First-principles data

We ran BEEF-vdW on rev-vdW-DF2 geometries on an ordered monolayer of the phosphonic acid C11H25O4P (R-PO(OH)2 → RPO3H* + ½ H2, R = 11-hydroxyundecyl) on bare W(110) substrate (molecular coverage 4.04 nm⁻², 2 per periodic cell) (remark: not checked against measurements) and found that its reaction energy per molecule (from the uncoated surface and the gas, negative if favourable) is -3.01 eV and its work function of the uncoated surface is 5.07 eV.
We ran BEEF-vdW on rev-vdW-DF2 geometries on an ordered monolayer of the thiol C11H24OS (R-SH → RS* + H*, R = 11-hydroxyundecyl, H* on a surface anion) on pristine m-HfO$_{2}$(001) (molecular coverage 2.53 nm⁻², 2 per periodic cell) (remark: not checked against measurements; includes a rearrangement of the surface) and found that its reaction energy per molecule (from the uncoated surface and the gas, negative if favourable) is -1.79 eV.
We ran r2SCAN+rVV10 on rev-vdW-DF2 geometries on an ordered monolayer of the thiol C12H10S (R-SH → RS* + H*, R = biphenyl-4-yl, H* on a surface anion) on bare monoclinic WO3(001) (1.84 molecules per nm², 1 per cell) (remark: not checked against measurements; protons moved, so the layer isn't quite the equation's product) and found that its reaction energy per molecule (from the uncoated surface and the gas, negative if favourable) is -1.39 eV.
We ran optB88-vdW on rev-vdW-DF2 geometries on an ordered monolayer of the amine C12H27N (R-NH2 → RNH2*, R = dodecyl) on bare Mo(110) substrate (molecular coverage 4.77 nm⁻², 1 per periodic cell) (remark: not checked against measurements) and found that its reaction energy per molecule (from the uncoated surface and the gas, negative if favourable) is -2.35 eV.